{"compound": "sodium disilicate (Na2Si2O5)", "space_group": "Pbam, No. 55", "method": "r2SCAN", "G [GPa]": 37, "Young's modulus [GPa]": 90, "experiment": "Na2Si2O5 (amorphous): shear modulus 22.9 GPa, Young's modulus 60.3 GPa"}